Computed values

crystal & space group & case & theory & remark & result & measured \\
\hline
SrLa & P$\bar{6}$m2 & - & PET-MAD-S 1.6 (machine-learned potential) & - & cell volume per atom 43 Å³ per atom & - \\
tantalum nitride & P6$_3$/mmc & P incorporated on the N sublattice, 1-in-18 replacement & DFT-r2SCAN & - & substitution energy 4.2 eV & - \\
GeSiO$_4$ (001) surface & P2$_1$ & 21.4 Å thick layer & PBE+D3(BJ) & - & VBM depth below vacuum 8.1 eV & - \\
FeB-type titanium monosilicide (010) surface & Pnma & 7.3 Å thick layer & DFT-PBEsol & - & surface energy 2.2 J/m² & - \\
Sc$_2$GaAlN$_4$ & I$\bar{4}$ & Pb incorporated on the Sc sublattice (site 2 of 2), with 25% lead & HSE03 & doubtful & total spin moment m$_s$ of the cell 0.013 Bohr magnetons; largest atomic spin magnetic moment 0.007 Bohr magnetons & - \\
Fe$_3$NiO$_4$ & Pm$\bar{3}$m & - & SevenNet-l3i5 (machine-learned potential) & - & bulk modulus K 138 GPa & - \\
WMoN$_2$ & P3m1 & neutral interstitial C, pure-element reservoirs, 36-atom supercell & PET-OMat-S (machine-learned potential) & - & energy of formation 1.2 eV & - \\
ilmenite-type MgSnO3 & R-3 & (11-20) surface, 5.3 Å film & DFT-PBEsol & - & surface energy 1.4 J/m² & - \\
aluminum tantalate & P2/c & - & SCAN & - & calculated bandgap energy 4.1 eV & - \\
MoSSe & P$\bar{6}$m2 & neutral native S interstitial, pure-element reservoirs, 24-atom supercell & DFT-PBE & doubtful: it includes the strain energy of another functional's geometry & energy of formation 2.5 eV & - \\
VSnS$_4$ & - & free-standing 2D crystal & DFT-PBEsol & - & magnetic moment per atom 0.1 μB/atom & - \\
In$_3$Ga$_2$P$_3$As$_2$ (010) surface & Imm2 & 4.0 Å thick layer & DFT-r2SCAN & - & VBM depth below vacuum 5.3 eV & - \\
Ta$_3$Si$_2$Ge$_4$ & C2 & - & DFT-PBEsol & - & E$_{form}$ -0.4 eV per atom & - \\
NaCl-type barium oxide (001) surface & - & 5.5 Å thick layer & DFT-r2SCAN & - & VBM depth below vacuum 3.0 eV & BaO (Fm-3m): ionisation energy = 5 eV (photoemission threshold) \\
Cd$_2$Zn$_3$S$_3$Se$_2$ (11$\bar{2}$0) surface & R3m & 5.9 Å thick layer & DFT (LDA) & - & VBM depth below vacuum 6.2 eV & - \\
rock-salt magnesium sulfide (001) surface & - & 13.1 Å thick layer & DFT-PBE & - & E$_{vac}$ − E$_{CBM}$ 2.8 eV & - \\